When single Cr atom on freestanding 1T-HfS$_2$ monolayer with two S vacancies at nearest sites on opposite faces (where it lands, in a periodic sheet of 46 atoms) is calculated with r2SCAN+rVV10, the E$_{HOMO}$ − E$_{vac}$ (atom side) is -4.85 eV and the LUMO energy relative to the vacuum level on the atom's side is -4.74 eV.

When the reaction O-HfBr3* + NH3 → O-HfBr2(NH2)* + HBr (co-reactant's ligand exchange; following O-H* + HfBr4 → O-HfBr3* + HBr; the grafted Hf is bonded to one O and one OH of the surface) on α-cristobalite SiO$_2$(101) with single silanols (one OH per surface Si) at 4.9 per nm² (1.63 nm² cell) is calculated with rev-vdW-DF2//r2SCAN+rVV10 (remark: not checked against measurements), the adsorption energy before reaction, E(adsorbed) − E(separated) is -1.14 eV, the reaction energy ΔE, separated reactants → separated products is 0.86 eV, the energy of reaction from isolated reactants to isolated products, at the best site identified is 0.75 eV, the energy of the adsorbed products relative to the separated reactants, before desorption is 0.34 eV and the E$_{des}$ of the gaseous product is 0.52 eV.